First-principles data

* Cs2PdHgBr6 (space group I4/mmm), neutral Hg-on-Cs antisite, 40-atom cell: WC net μ_spin per cell 1 μ_B, largest local spin magnetic moment μ_spin 0.480 μ_B